Computed values

## Ge2ZrTiO8 in P2/m
GGA-PBEsol results
mean distance from Ge to its 6 nearest neighbours: 1.925 Å

## (001) η-AuSn4 surface in Ccce, orthorhombic, 13.3 Å thick
GGA-PBE results
work function: 4.2 eV